formula & symmetry & system & theory & remark & theoretical E$_{gap}$ [eV] \\
\hline
K2PtS2 & Cmc21 & at 2 GPa & HSE06 hybrid DFT & - & 2.50 \\
tetragonal Mn$_4$Al$_3$Si & No. 123 & - & PBEsol+SOC & - & 0.00 \\
orthorhombic ZrNiSi & No. 74 & - & HISS & - & 0.00 \\
rhombohedral InHBrI & No. 160 & - & HSE12 & doubtful: the result may owe much to the strain of another method's geometry & 0.00 \\